DFT results

Crystal; Space group; System; Method; Remark; Result; lab value
amorphous InGaZnO4 (a-InGaZnO4); -; "In atom (bonded to 4 O; 3.73 Å from the defect) at an O vacancy (charge 0; the missing O was bonded to 2 In and 1 Ga; nearest metals Ga at 1.7 Å, In at 1.9 Å, In at 2.7 Å, In at 3.5 Å and In at 3.6 Å)"; DFT-r2SCAN; "not checked against measurements; a learned potential made the glass; with the core hole its sign may differ"; "ΔEB(In 1s, initial state) with respect to the pristine-film In average 0.59 eV; initial-state In 1s core-level binding energy shift relative to the same atom in the defect-free structure -0.01 eV"; -
non-crystalline Y2O3; -; reaction Y-O + HF → Y-F + H-O of one molecule with one Y-O bond, at one 2.32 Å bond picked for a low transition state, with the attacked Y bonded to 6 O, and the leaving O to 3 Y at angles of 96° and 131° to the bond, before the molecule comes; r2SCAN+rVV10; a learned potential made the glass; "net atomic charge on the attacked Y (Bader) 2.19 e; QTAIM charge of the leaving O atom -1.45 e"; -
wurtzite AlN with Ca on 16.7% of the cation sites and Hf on 16.7% of the cation sites; -; (0001) film at -3% biaxial strain, one quasi-random Al32Ca8Hf8N48 cell, single domain; DFT-PBEsol; the same calculation in r2SCAN+rVV10 missed its lab check; effective piezoelectric coefficient d33,f of a clamped film along the film normal 4.04 pm/V; -
tetragonal (P42/nmc) ZrO2 with Lu on 3.12% of the cation sites and Nb on 3.12% of the cation sites; -; stress-free, one quasi-random Zr30LuNbO64 cell; r2SCAN+rVV10; this method missed its lab check; "εr^S (static, mean) 48.4; lowest principal low-frequency permittivity at constant strain, electronic plus ionic 18.7; intermediate principal value of the clamped static dielectric tensor 61.6; greatest principal value of the static relative permittivity tensor at zero strain change 64.9"; -
gaseous AlCl2(OPh); -; name: dichloro(phenoxo)aluminium; binary-encounter-Bethe (BEB) theory on Hartree-Fock orbitals with an ωB97M-V threshold; not checked against measurements; "Maxwellian electron-impact ionization rate coefficient at Te = 2 eV 5.9e-16 m³/s; Maxwellian electron-impact ionization rate coefficient at Te = 3 eV 4.4e-15 m³/s; Maxwellian electron-impact ionization rate coefficient at Te = 5 eV 2.8e-14 m³/s; Maxwellian electron-impact ionization rate coefficient at Te = 10 eV 1.4e-13 m³/s"; -
non-crystalline Ga-Zn oxide of metal composition Ga:Zn = 5:1; -; "Zn atom (bonded to 4 O; 3.64 Å from the defect) at an O vacancy holding one H (charge -1; as H on metal; the missing O was bonded to 3 Ga; nearest metals Ga at 1.3 Å, Ga at 2.0 Å, Ga at 2.4 Å, Ga at 3.0 Å and Ga at 3.5 Å)"; LAK on r2SCAN geometries; "such values missed their lab check; a learned potential made the glass; metals trap two of the electrons, and in HSE06 such forms are almost never as stable as charge +1"; nuclear quadrupole coupling constant C_Q of ⁶⁷Zn 38.7 MHz; -
Si2N2O (amorphous, surface groups per nm²: 1.7 NH2, 3.4 OH, 3.4 NH); -; etch step (*NH)2(*O)Si(OH) + HF(g) → (*NH)(*O)SiF(OH) + *NH2 (HF breaking the Si-N back bond), attack on the 1.73 Å bond of the Si with pre-reaction bonds to O (1.62, 1.66 Å) and N (1.70, 1.73 Å), in a cell of 1.18 nm²; transition-state theory on r2SCAN+rVV10; "this method missed its lab check on barriers; a higher saddle may lie on the way; its edge-sharing tetrahedra may be unusually reactive; one patch of a glass that a learned potential made; one site of one small amorphous model; the surface is metastable, as it has a lower form"; "log10 of the rate of passage through the TS in s⁻¹ per free site from the gas-phase reactant at 1 Torr and 250 °C 0.0; log10 of the rate of passage through the TS in s⁻¹ per free site from the gas-phase reactant at 1 Torr and 600 °C 0.9; log10 of the forward rate constant (s⁻¹) at 25 °C, starting from the adsorbed reactant -5.7; log10 of the forward rate constant (s⁻¹) at 250 °C, starting from the adsorbed reactant 2.0; log10 of the forward rate constant (s⁻¹) at 600 °C, starting from the adsorbed reactant 6.1"; -
Cu (copper); #225; Sn solute atom at the (100) surface, surface: vicinal (9 -1 1), unreconstructed, step direction: [011], terrace width: 11.4 Å, line density: 1 Sn per 7.6 Å of step, site: step edge, substituting Cu; DFT-PBEsol; -; "height relative to the unrelaxed step edge 0.32 angstrom; in-plane offset Δx from the unrelaxed step edge in the step-down direction 0.08 angstrom; shortest Sn-Cu interatomic distance 2.60 angstrom"; -
amorphous InGaZnO_x (In/Ga/Zn molar ratio 5/1/6); -; "O atom (bonded to 2 In and 2 Zn; 3.01 Å from the defect) at interstitial H (charge -1; as a hydroxyl; nearest metals In at 2.2 Å, Zn at 2.4 Å, Zn at 2.5 Å, In at 2.5 Å and In at 2.9 Å)"; LAK on r2SCAN geometries; "such values missed their lab check; a learned potential made the glass; metals trap two of the electrons, and in HSE06 such forms are almost never as stable as charge +1; includes a lasting rearrangement of the glass"; nuclear quadrupole coupling constant C_Q of ¹⁷O 1.89 MHz; -
MnP-type RhSi(011) slab in which one Rh atom 3.3 Å below the Si-terminated surface is replaced by Ru; -; b < a < c setting; r2SCAN+rVV10 on rescaled rev-vdW-DF2 geometries; the same calculation in rev-vdW-DF2 missed its lab check on pure metals; Ru_Rh defect formation energy with chemical potentials from solid Ru and solid Rh 0.60 eV; -
dissociation of adsorbed SiCl3F into SiCl2F* and Cl* on Si-terminated NiSi2(111); -; -; harmonic transition-state theory on rev-vdW-DF2; this method missed its lab check on barriers; "log10(k1/s⁻¹), forward step, T = 200 °C 4.4; log10(k1/s⁻¹), forward step, T = 300 °C 5.8; log10(k1/s⁻¹), forward step, T = 400 °C 6.7; log10 kb (s⁻¹ per site, unit coverages) at 300 °C -2.3; log10 of the probability of reaction per surface impingement from the gas at 300 °C -7.3"; -
a free-standing (100) film of 2 cation layers cut from non-polar orthorhombic (Pbcn) ZrO2; -; indexed on a 5.0 × 5.6 × 5.2 Å cell, bare; r2SCAN+rVV10; "not checked against measurements; the Pbcn crystal isn't quite a minimum; the film left that phase as it relaxed, and what it became depends on the search"; "⟨dM–O⟩ for surface μ_2-O 2.04 angstrom; mean net Bader charge of surface O coordinated to 2 metal atoms -1.30 e; ⟨dM–O⟩ for surface μ_3-O 2.06 angstrom; mean net Bader charge of surface O coordinated to 3 metal atoms -1.31 e"; -
Rh3Nb; #194; monocrystalline with (10-10) top facet, current flow in the plane of that facet and normal to [0001], zero surface specularity; r2SCAN + a Boltzmann size-effect model; "not checked against measurements; its bulk resistivity comes from a calculation that missed its lab check"; "square-wire resistivity at 295 K and 5 nm linewidth 29.5 micro-ohm cm; square-wire resistivity at 295 K and 10 nm linewidth 20.4 micro-ohm cm; square-wire resistivity at 295 K and 20 nm linewidth 15.7 micro-ohm cm"; -
Os; P63/mmc; -; DFT-r2SCAN; -; "unit cell dimension a 2.738 angstrom; unit-cell parameter c 4.318 angstrom"; a = 2.733, c = 4.319 Å (hcp, 298 K)
the aqueous cleavage of the Ga-As bond of Ga(OH)2(H2O)-AsH2 (a cluster model of GaAs) by water; -; 4 further explicit waters, in pure water, hydrolysis; r2SCAN-D4/SMD//B3LYP-D4; "this method missed its lab check; in ωB97M-V/SMD it lies below a neighboring minimum, so is no barrier from that side; includes the metal's uptake of water; the metal may hold too few waters"; Gibbs free energy change ΔG on going from the separated reactants to the second TS (Ga–As scission) at 25 °C 14.9 kJ/mol; -
NiAs-type scandium monotelluride; -; r2SCAN-relaxed structure; r2SCAN+SOC + Boltzmann transport with a constant mean free path; "the same calculation in r2SCAN missed its lab check; without dispersion, so weakly bound layers or chains may lie too far apart; so anisotropic that a polycrystal's value can lie far from the mean"; "ordinary RH (B ∥ a, B → 0, 295 K) -2.53 ×10⁻¹⁰ m³/C; weak-field ordinary Hall constant at 295 K for a c-axis field (positive if hole-like) 10.6 ×10⁻¹⁰ m³/C; ordinary ⟨RH⟩ (295 K, B → 0, orientation average) 1.83 ×10⁻¹⁰ m³/C"; -
one Ti atom on free-standing monolayer 1T-PtSe2 with one Se vacancy in the upper face; -; at the transition state for passing through; r2SCAN+rVV10; -; "atom height above the monolayer mid-plane -1.46 angstrom; atoms-in-molecules (AIM) charge on Ti 1.45 e; m_Hirshfeld(Ti) 0.84 μB; net spin moment 0 μB; nearest-neighbor Ti–Se distance 2.36 angstrom; nearest-neighbor Ti–Pt distance 2.60 angstrom"; -
near-interface N dangling bond back-bonded to two Si for Si3N4 on polar GaN faces; -; 2.7 Å into the amorphous Si3N4 from interface 1, the Ga face, (0001), of GaN against Si3N4, total charge 0, reaction: N• + H2 → N-H + H; DFT-HSE06; "one path at one site in one model; the bonds that change differ from those named; the released atom ends up bonded, not free; not checked against measurements"; "forward energy barrier 0.43 eV; reverse reaction barrier 2.04 eV; energy change of the reaction (products minus reactants) -1.61 eV"; -
Nb (niobium); #229; hop of a single Mg impurity into an adjacent Nb vacancy, migration path of 2.86 Å, initial-to-final site vector (0.5, 0.5, 0.5) in crystal coordinates; DFT-PBEsol; not checked against measurements; migration barrier 0.51 eV; -
V + As system (two neutral atoms in free space); -; most stable electronic state found, E = 0 for the dissociated atoms; scalar-relativistic Hartree-Fock; not checked against measurements; "interaction energy at a separation of 0.25 Å 8155.5 eV; interaction energy at a separation of 0.3 Å 5306.2 eV; interaction energy at a separation of 0.35 Å 3657.6 eV; interaction energy at a separation of 0.4 Å 2569.4 eV; interaction energy at a separation of 0.45 Å 1782.3 eV; interaction energy at a separation of 0.5 Å 1269.7 eV"; -
H-covered Si0.5Ge0.5(100)-(2×1) in which both atoms of every dimer carry one H each; -; reaction GeH4 → GeH3* + H* (opening one of the surface's Si-Ge bonds), supercell area of 1.22 nm²; optB88-vdW//r2SCAN+rVV10; "not checked against measurements; one random arrangement of the alloy"; energy change of reaction from isolated reactants to adsorbed products -0.46 eV; -
gas-phase dissociative ionization e⁻ + SiH2Et2 → SiHEt2 + H⁺ + 2 e⁻; -; -; ωB97M-V//ωB97X-D3(BJ); not checked against measurements; 0 K thermochemical limit for the reaction 17.46 eV; -
Si-F hydrolysis of Si(OSiH3)3-F (fluorinated SiO2 cluster model, aqueous, NH3-assisted); -; 3 extra explicit H2O, [etchant] = 1 M, associative pathway; r2SCAN-D4/SMD//B3LYP-D4; this method missed its lab check; "Gibbs free energy of association of the separated reactants into the reactant complex at 25 °C 28.1 kJ/mol; ΔG‡(TS1) vs. separated reactants (Si–O formation, 25 °C) 45.4 kJ/mol; relative Gibbs energy of intermediate 1 (adduct, 25 °C, separated reactants = 0) 31.7 kJ/mol; ΔG(separated reactants → adduct Int2) at 25 °C 6.6 kJ/mol; ΔG(separated reactants → Si-F cleavage TS3) at 25 °C 19.9 kJ/mol; free energy of the product complex with respect to the isolated reactants at 25 °C -4.0 kJ/mol"; -
amorphous InGaZnO_x (In/Ga/Zn molar ratio 2/1/1); -; "Zn atom (with a share of the trapped electrons; neighbours O at 1.92, 2.00 and 2.18 Å; nearest metal Ga at 2.34 Å; 4.05 Å from the defect) at interstitial H (charge -1; as a hydroxyl; nearest metals Ga at 2.4 Å, In at 2.7 Å, In at 2.7 Å, In at 2.8 Å and In at 2.8 Å)"; DFT-r2SCAN; "such values missed their lab check; a learned potential made the glass; metals trap two of the electrons, and in HSE06 such forms are almost never as stable as charge +1; the sign means little, as η is near 1"; "nuclear quadrupole coupling constant C_Q of ⁶⁷Zn -25.5 MHz; EFG asymmetry parameter η 0.97"; -